Calculated properties

At the DFT (LDA) level, In3GaSbAs3 (R3m, No. 160) (+1% biaxial strain parallel to (0001)) shows a volume per atom of 28.1 A^3/atom.